Compound, Symmetry, Functional, ΔEf [eV per atom], expt.
Hf3Mo2Si3, "P6_3/mcm, #193", r2SCAN, -0.7, -
zincblende magnesium telluride, -, r2SCAN, -1.1, MgTe (phase not stated): formation enthalpy -50 kcal/mol (298 K)
CsBi6NiGe4Te18, "P-3m1, #164", r2SCAN+rVV10, -0.2, -
Sr3FeGaO6, Cmcm, r2SCAN+U, -2.6, -
Rb6Al3H4F11, "Pmm2, #25", r2SCAN, -2.6, -
Ba13B66, P4/mmm, r2SCAN+rVV10, -0.5, -
CsK2TaSe4, "Ama2, #40", r2SCAN+rVV10, -1.3, -
In15IrMo8O48, "Fmm2, #42", r2SCANh, -1.8, -
BaTi10Ga26O5, "I4/mmm, #139", r2SCAN, -0.9, -
Na18Mg18RhSnBi16, "P4mm, #99", r2SCAN+rVV10, -0.5, -
CsIr2Al9, P6/mmm, r2SCAN, -0.5, -
Ac5Si3, "P6_3/mcm, #193", r2SCAN, -0.5, -